Task: estimate the r2SCAN+rVV10 result for PbTe2 (I4/mcm).
Answer: bulk modulus B 44 GPa

Task: estimate the r2SCAN result for tetragonal beryllium silicon nitride (P-4m2, tetragonal).
Answer: bulk modulus B 247 GPa

Task: estimate the r2SCAN+U result for Cu3Ga2VO6 (P63/mcm).
Answer: bulk modulus B 169 GPa

Task: estimate the r2SCAN+U result for monoclinic FeMgO12V4 (C2/c, monoclinic).
Answer: bulk modulus B 44 GPa

Task: estimate the r2SCAN result for TaB12 (Fm-3m).
Answer: bulk modulus B 249 GPa

Q: What does r2SCAN+U give for Nb5V4O12 (Pm)?
A: The bulk modulus B is 173 GPa.

Task: estimate the r2SCAN+rVV10 result for Tl2CdSiTe4 (I-42m).
Answer: bulk modulus B 28 GPa

Task: estimate the r2SCAN result for cubic N2ScTi (Fd-3m, cubic).
Answer: bulk modulus B 255 GPa